Calculations on the proton dissociation step [Ti(OH)(H2O)5]^3+ <=> [TiO(H2O)5]^2+ + H^+ in water with PBE0-D3(BJ)/SMD//B3LYP-D4 with no outer waters and a literature proton hydration energy (remark: the same calculation in ωB97M-V/SMD missed its lab check; the method's mean absolute error on like measurements is 4.1 log units) yield a pKa at 25 °C of -15.2.
Calculations on an O atom (bonded to 1 In, 1 Ga and 2 Zn; 3.01 Å from the defect) at interstitial H (charge -1; as a hydroxyl; nearest metals Zn at 2.4 Å, In at 2.6 Å, In at 3.0 Å, Ga at 3.2 Å and Ga at 3.2 Å) in low-density a-InGaZnO4 (ρ = 5.24 g/cm³) with r2SCAN meta-GGA (remark: not checked against measurements; a learned potential made the glass; metals trap two of the electrons, and in HSE06 such forms are almost never as stable as charge +1; includes a lasting rearrangement of the glass; without the cell's charged background, about 0.2 eV higher per unit of positive charge; with the core hole its sign may differ) yield an initial-state O 1s binding-energy shift (relative to its element's mean in the defect-free film) of -0.13 eV and an initial-state O 1s binding-energy shift (relative to the same atom without the defect) of -0.16 eV.
Calculations on the selenium–vacancy pair (V_Si–Se_Si) in Si (total magnetic moment 1 μB for q = +1 and 2 μB for q = 0) with HISS (remark: the spin is unsure; this method missed its lab check) yield a transition level above valence band (+1/0) of 0.73 eV and a transition level below conduction band (+1/0) of 0.69 eV.
Calculations on the reaction HfCl4 → HfCl3* + Cl* at a full inhibitor layer of 1,2,4-triazole (bound by triazole → C2H3N3*; 3.8 per nm²), less one molecule per cell, on Ru (0001), bare (slab cell with a surface area of 1.57 nm²) with optB88-vdW//r2SCAN+rVV10 (remark: not checked against measurements; an unconfirmed saddle; the inhibitors move aside, over an unknown barrier) yield a transition-state energy (relative to the separated reactants) of -2.55 eV and a shift of the transition-state energy by the inhibitor (inhibited less uninhibited surface, each at its best site) of -0.31 eV.
With transition-state theory on HSE06-D3(BJ)//r2SCAN+rVV10, we obtain for the ligand transfer F* + AlCl(CH3)2 → Cl* + AlF(CH3)2, which hands Cl to a top Al atom (originally bonded to 2 O and 2 F) on fluorinated α-Al2O3(0001), with 10.2 F per nm² (1.37 nm² cell) (remark: r2SCAN+rVV10 missed its lab check on barriers; a higher saddle may lie on the way; a lower path may exist; the products lie above the transition state; the starting site has a lower form) a log10 of the rate constant of crossing the barrier in s⁻¹ (from the adsorbed state, 150 °C) of 10.4, a log10 of the rate constant of crossing the barrier in s⁻¹ (from the adsorbed state, 250 °C) of 10.8 and a log10 of the rate constant of crossing the barrier in s⁻¹ (from the adsorbed state, 350 °C) of 11.0.
With ωB97M-V//ωB97X-D3(BJ), we obtain for the removal of one neutral chlorine atom from a free, rearranged TaClBr4⁺ ion to leave TaBr4⁺ (remark: not checked against measurements) a dissociation energy at 0 K of 1.11 eV.
With CCSD(T)//ωB97X-D3(BJ), we obtain for the loss of SiH3 from P(SiH3)2 to give P(SiH3) in the gas phase (remark: not checked against measurements) a bond dissociation energy at 0 K of 2.85 eV.
Calculations on the reaction Ta((CH3)3CN)(N(CH3)2)(NH)* → Ta((CH3)3CN)(HN(CH3)2)N* on N-terminated ε-TaN(10-11) with harmonic transition-state theory on optB88-vdW//rev-vdW-DF2 (remark: the same calculation in rev-vdW-DF2 missed its lab check on barriers) yield a log10 of the forward rate constant in s⁻¹ (200 °C) of -3.8, a log10 of the forward rate constant in s⁻¹ (300 °C) of -0.9, a log10 of the forward rate constant in s⁻¹ (400 °C) of 1.1 and a log10 of the backward rate constant in s⁻¹ (300 °C) of 4.7.
Calculations on iron diffusing by the vacancy mechanism in RuAl in Pm-3m (occupying the Ru lattice site, associated with a missing Ru atom) with RPBE on r2SCAN geometries (remark: not checked against measurements) yield a solute-vacancy binding energy (positive if they attract) of 0.05 eV.
Calculations on the reaction Ni(tmeda)(C2H4)Cl* → Ni(tmeda)Cl* + C2H4* on Al/Ni-terminated NiAl(110) (tmeda: tetramethylethylenediamine) with r2SCAN+rVV10//rev-vdW-DF2 (remark: the same calculation in rev-vdW-DF2 missed its lab check; a bond is so stretched that an adsorbate may be little more than its pieces; only an estimate, as no saddle converged) yield an activation barrier from the adsorbed reactant of 0.20 eV.
With r2SCAN+rVV10, we obtain for one CO2 molecule in densified a-SiO2 (energetically preferred site in one glass model, centered 2.53 Å from the nearest atom of the unperturbed network, closest approach C–O at 2.66 Å, guest at rest) (remark: the glass is a bond-switching model) a Bader charge of the molecule of -0.03 e, a longest bond length in the molecule of 1.170 Å, a largest displacement of an atom of the glass of 0.28 Å and a strain energy of the glass of 0.12 eV.
With r2SCAN with HSE06 band edges, we obtain for a chlorine interstitial defect (Cl_i) in bixbyite In2O3 in Ia-3 (remark: a lower state may be missing; a charge may not be stable; such peaks were too low in GaN) an emission peak if radiative (hole capture at charge -1) of 1.14 eV.
Calculations on the gas-phase reaction Si3H8 → Si2H6 + SiH2 with ωB97M(2)//PBE0-D3(BJ) (remark: not checked against measurements) yield a reaction enthalpy at 298 K of 227.5 kJ/mol.
Calculations on an O atom (in OH; bonded to H, and to Si of the surface) of reacted EtCOOH (split into C3H5O (on Co and Si) and OH (on Si)) on pristine CoSi2(111) terminated by a complete Si–Co–Si triple layer (coverage 0.91 × 10¹⁴ cm⁻²) with PBEsol ΔSCF on r2SCAN+rVV10 geometries (remark: not checked against measurements; other products may be lower) yield a core-level O 1s binding-energy shift (relative to O bonded to H and C in gaseous EtCOOH, after adding the adsorbate-free surface's work function) of -3.54 eV.
With RPBE//rev-vdW-DF2, we obtain for the reaction Al(acac)(CH3)* → Al(acac)* + CH3* on Mo(321) (acac: acetylacetonate) an activation barrier from the adsorbed reactant of 0.24 eV.
With r2SCAN on r2SCAN+rVV10 geometries, we obtain for a V atom (bonded to 4 O) of gaseous triisopropoxooxovanadium (VO(OiPr)3) (isolated-molecule calculation) a Bader charge of V (ground state) of 2.18 e and a Bader charge of V (with the core hole, counting its charge) of 1.88 e.